Hf₆N₂Po in C222₁
functional: DFT-PBEsol
formation energy: -0.9 eV per atom

(20-1)-oriented Hf₂ON₂ surface in C2/c
functional: DFT (r2SCAN)
surface energy: 1.8 J/m²

Mg₂SnSe₄ in P4₁22
functional: r2SCAN+rVV10
volume: 25 Å³ per atom

RbClO₄ (rubidium perchlorate) in P2₁/m
functional: r2SCAN+rVV10
net magnetic moment: 0.0 μB per atom